* AgGa2Al3 (#12), (010)-oriented surface, slab thickness = 4.3 Å: hybrid DFT (HSE06) work function 4.40 eV
* Mn3FeB3C (#6): DFT (PBEsol) (remark: doubtful: the cell and its end members may not have kept one structure) energy of mixing from Mn3FeB4 and Mn3FeC4 in the Pm structure 21.86 meV/atom
* Hf3TiMo4N4 (#107): DFT (r2SCAN) volume 12.8 Å³/atom
* LaY2Lu3O9 (#8), neutral La interstitial, 30-atom supercell, referenced to the pure elements: DFT (r2SCAN) formation energy 6.72 eV